Formula, Space group, Method, Result
orthorhombic InNi₂Ho₂, "Cmmm, no. 65", r2SCAN meta-GGA, mean Ho Bader volume 16.8 Å3; mean Ni Bader volume 17.8 Å3; mean In Bader volume 29.7 Å3
tetragonal GaAu₆Mg₂, "P4₂/mnm, no. 136", r2SCAN meta-GGA, interband part of Im ε(ω) at a photon energy of 0.5 eV 141; interband part of Im ε(ω) at a photon energy of 0.75 eV 76; interband part of Im ε(ω) at a photon energy of 1 eV 60; interband part of Im ε(ω) at a photon energy of 1.25 eV 43; interband part of Im ε(ω) at a photon energy of 1.5 eV 27; interband part of Im ε(ω) at a photon energy of 2 eV 13
rhombohedral Ga₄Pd₂RuCa, "R3̄m, no. 166", r2SCAN meta-GGA, Ru 4d electron count per atom (filled states) 7.6; DOS-weighted average of E − E_F over occupied Ru 4d states -2.49 eV; Pd 4d electron count per atom (filled states) 9.3; DOS-weighted average of E − E_F over occupied Pd 4d states -3.81 eV; Ga 4s electron count per atom (filled states) 1.2; DOS-weighted average of E − E_F over occupied Ga 4s states -6.81 eV
Y6Mg23Bi, Fm-3m, r2SCAN meta-GGA, theoretical band gap 0.0 eV
orthorhombic Ni₄Hf₂ScSi₄, "Immm, no. 71", r2SCAN meta-GGA, "free-carrier plasma energy without interband screening 2.45 eV; minimum principal-axis bare plasma energy ħω_p,min 1.81 eV; lowest plasmon energy 18.70 eV; solar energy absorption of an opaque layer 49 %; fraction of daylight transmitted by a 10-nm-thick film 24 %; spectral width of the indefinite-permittivity range 0.00 eV"
orthorhombic VNiO₄, "Imma, no. 74", r²SCAN+U, hole effective mass along the b axis 1.1 m₀; hole effective mass along [100] 1.6 m₀; c-axis hole effective mass 7.8 m₀
cubic FeLaBa₂O₆, "Fm3̄m, no. 225", r²SCAN+U, magnetic moment per atom 0.0 Bohr magnetons per atom
tetragonal Zn₄Th, "I4/mmm, no. 139", r2SCAN meta-GGA, λ at the reflectance dip 600 nm; R at the reflectance dip 55 %